Pd<sub>3</sub>PtCu<sub>4</sub> (Im-3m) was studied in r2SCAN+SOC, where its calculated energy gap equals 0.00 eV. Within SevenNet-l3i5 (machine-learned potential), Ru3Ir2Co (P-3m1) is found to have a formation enthalpy of 0.10 eV atom⁻¹.